DFT results

2H-tungsten disulphide, germanium-on-sulfur substitution, chemical potentials referenced to the elemental phases by r²SCAN+rVV10 with HSE06 band edges (remark: not checked against measurements) -> E_form (E_F at midgap) 3.35 eV, q minimizing the formation energy E_f(q) at E_F = E_g/2 above the VBM -1 e
4H-SiC (P63mc), Au on C's site, on the 2b site with 4 Si neighbours at a mean 1.88 Å, with the pure elements as reservoirs by rev-vdW-DF2 with HSE06 band edges (remark: not converged with the cell's size; not checked against measurements) -> E_form (E_F at midgap) 6.55 eV, q minimizing the formation energy E_f(q) at E_F = E_g/2 above the VBM 1 e
CuAu-ordered Ga0.5Al0.5As (P-4m2), gold at an interstitial site, ordered structure, atoms exchanged with the bulk elements by HSE06 (remark: a lower state may be missing; not checked against measurements) -> E_form (E_F at midgap) 2.39 eV, q minimizing the formation energy E_f(q) at E_F = E_g/2 above the VBM 1 e, formation energy E_f of the defect with charge +1 for a Fermi level at the top of the valence band 1.46 eV, formation energy E_f of the defect with charge -1 for a Fermi level at the top of the valence band 4.06 eV
sinoite (disilicon dinitride oxide), antimony-on-silicon substitution, chemical potentials referenced to the elemental phases by HSE06 (remark: not checked against measurements) -> E_form (E_F at midgap) 6.95 eV, q minimizing the formation energy E_f(q) at E_F = E_g/2 above the VBM -1 e, formation energy E_f of the defect with charge +1 for a Fermi level at the top of the valence band 3.79 eV, formation energy E_f of the defect with charge 0 for a Fermi level at the top of the valence band 6.98 eV, formation energy E_f of the defect with charge -1 for a Fermi level at the top of the valence band 10.25 eV, formation energy E_f of the defect with charge -3 for a Fermi level at the top of the valence band 21.56 eV
tetragonal zirconium dioxide, potassium-on-zirconium substitution, chemical potentials referenced to the elemental phases by r²SCAN with HSE06 band edges (remark: not checked against measurements) -> E_form (E_F at midgap) 8.15 eV, q minimizing the formation energy E_f(q) at E_F = E_g/2 above the VBM -3 e
h-BN (P63/mmc), Ge on B's site, with the pure elements as reservoirs by r²SCAN+rVV10 with HSE06 band edges (remark: not converged with the cell's size; not checked against measurements) -> E_form (E_F at midgap) 5.69 eV, q minimizing the formation energy E_f(q) at E_F = E_g/2 above the VBM 0.00 e
YAl3N4 (Cm), As on Al's site, an ordered alloy, on the 2a site with 4 N neighbours at a mean 1.96 Å, with the pure elements as reservoirs by rev-vdW-DF2 with HSE06 band edges (remark: not checked against measurements) -> E_form (E_F at midgap) 4.06 eV, q minimizing the formation energy E_f(q) at E_F = E_g/2 above the VBM 0.00 e
ordered Hf0.5Zr0.5O2 (P-1), hydrogen-on-oxygen substitution, ordered alloy, Wyckoff 2i, site environment 1 Hf + 2 Zr + 1 O, d_avg = 2.20 Å, all Δμ = 0 vs. the pure elements by r²SCAN with HSE06 band edges (remark: not checked against measurements) -> E_form (E_F at midgap) 3.83 eV, q minimizing the formation energy E_f(q) at E_F = E_g/2 above the VBM 1 e
rutile germania, nitrogen-on-oxygen substitution, chemical potentials referenced to the elemental phases by rev-vdW-DF2 with HSE06 band edges (remark: not checked against measurements) -> E_form (E_F at midgap) 4.49 eV, q minimizing the formation energy E_f(q) at E_F = E_g/2 above the VBM 0.00 e
corundum (aluminum oxide), chlorine at an interstitial site, chemical potentials referenced to the elemental phases by r²SCAN with HSE06 band edges (remark: a lower state may be missing; the guest may have taken a host atom's site; not checked against measurements) -> E_form (E_F at midgap) 9.70 eV, q minimizing the formation energy E_f(q) at E_F = E_g/2 above the VBM -1 e
2H-tungsten diselenide (P6_3/mmc), iridium-on-tungsten substitution, chemical potentials referenced to the elemental phases by rev-vdW-DF2 with HSE06 band edges (remark: not checked against measurements) -> E_form (E_F at midgap) 3.20 eV, q minimizing the formation energy E_f(q) at E_F = E_g/2 above the VBM 0.00 e
1T-hafnium disulphide (P-3m1), oxygen-on-sulfur substitution, chemical potentials referenced to the elemental phases by HSE06 (remark: not checked against measurements) -> E_form (E_F at midgap) -2.36 eV, q minimizing the formation energy E_f(q) at E_F = E_g/2 above the VBM 0.00 e, formation energy E_f of the defect with charge 0 for a Fermi level at the top of the valence band -2.36 eV